First-principles data

BSb6Ti10 in P-31m, no. 162; r2SCAN; resistivity–mean free path product along the worst axis: 39.7 ×10⁻¹⁶ Ω m²
AuCa2In in P4/mmm, no. 123; r2SCAN; resistivity–mean free path product along the worst axis: 14.9 ×10⁻¹⁶ Ω m²
Dy4BIBr4 in C2/m; r2SCAN+rVV10; resistivity–mean free path product along the worst axis: 180 ×10⁻¹⁶ Ω m²
Ag3Pd3Te8 in R-3m, no. 166; r2SCAN+rVV10; resistivity–mean free path product along the worst axis: 23.0 ×10⁻¹⁶ Ω m²